DFT results

* BiZrF7 in Cmcm: r2SCAN heat of formation -3.34 eV per atom
* tetragonal RbCr₂Cl₆ in I4̄: r²SCAN+U heat of formation -1.50 eV per atom
* hexagonal Li₇BaCd₂ in P6/mmm: r2SCAN heat of formation -0.12 eV per atom
* monoclinic MnFeO₃ in Cc: HSE06 heat of formation -1.80 eV per atom
* tetragonal GdAuSc₂O₄ in P4/mmm: PBE heat of formation -2.79 eV per atom
* triclinic PtTcCl₆ in P1̄: r²SCAN+rVV10 heat of formation -0.81 eV per atom
* tetragonal YBC₄ in I4₁/amd: r2SCAN heat of formation -0.01 eV per atom
* rhombohedral lead bromoiodide in R3̄: PBE heat of formation -0.79 eV per atom
* monoclinic OsPS in P2₁/c: r2SCAN heat of formation -0.64 eV per atom
* Heusler Pd2MnSb in Fm-3m: r2SCAN heat of formation -0.45 eV per atom
* monoclinic CaMoO₃(SeO₃) in P2₁: r²SCAN+rVV10 heat of formation -2.06 eV per atom
* orthorhombic La₂HgF₈ in Immm: r2SCAN heat of formation -3.64 eV per atom
* hexagonal Ta₂W₃N₄ in P6₃/mmc, treated as non-magnetic: r2SCAN heat of formation -0.49 eV per atom
* rhombohedral CsGdS₂ in R3̄m: r2SCAN heat of formation -2.11 eV per atom
* CsNi3S4 in P6/mmm: PBE heat of formation -0.60 eV per atom
* Cr2BeB3 in P63/mmc: r2SCAN heat of formation -0.10 eV per atom
* cubic silver orthoarsenate in P4̄3n: r2SCAN heat of formation -0.74 eV per atom [experimental value: formation enthalpy = -634.6 kJ/mol, or -0.82215 eV/atom]
* cubic strontium hexafluorozirconate in Fm3̄m: r2SCAN heat of formation -4.11 eV per atom
* CuBeP in F-43m: HSEsol heat of formation -0.20 eV per atom
* FeVS2 in P-3m1: r2SCAN heat of formation -0.87 eV per atom
* tetragonal SrZrN₂ in P4/nmm: HSE06 heat of formation -1.41 eV per atom
* MgFeGe in P4/nmm: r²SCAN+rVV10 heat of formation -0.17 eV per atom
* rhombohedral Li₂V₃O₇ in R3: r²SCAN+U heat of formation -2.38 eV per atom
* LiAlS2 in I-42d: HSEsol heat of formation -1.43 eV per atom